Simulation summary

At the r²SCAN+D3(BJ) level, a sheet of TaWMo3S10 (Cm) (1 layer) shows a density of states within about 0.2 eV of the Fermi level of 0.229 states/eV per atom. According to HISS, the (0 1 0) surface of orthorhombic Li<sub>2</sub>TlCl<sub>3</sub> (Immm) (12.8 Å film) has an ionization energy of 7.4 eV. According to LAK, hexagonal HfBC (P-6m2) has a density of states within about 0.4 eV of the Fermi level of 0.301 states/eV per atom. According to PET-OMat-S+D3(BJ) (machine-learned potential), orthorhombic TiSi<sub>2</sub>C<sub>3</sub> (Imm2) has an energy of formation of -0.1 eV/atom. At the hybrid DFT (HSE06) level, the (1 0 0) surface of tetragonal IrRhNi<sub>2</sub> (I-4m2) (3.6 Å film) shows a work function of 5.2 eV. According to TM, a neutral Bi vacancy in Zr2BiO2 (I4/mmm) (25-atom cell, from the pure elements) (remark: doubtful: it includes the strain energy of another functional's geometry) has a defect formation energy of 2.7 eV. At the PBEsol+DMFT level, nickel replacing cobalt in tetragonal Fe<sub>5</sub>CoSi<sub>2</sub> (P-4m2) (1 in 4) shows a largest lasting moment of a d shell in the paramagnet of 2.393 μB and a largest instantaneous moment of a d shell of 2.643 μB. At the r²SCAN+rVV10 level, manganese replacing yttrium in thortveitite-type Y<sub>2</sub>Si<sub>2</sub>O<sub>7</sub> (1 in 6) shows a net spin moment of the cell of 4 μB and a largest spin moment on one atom of 3.531 μB.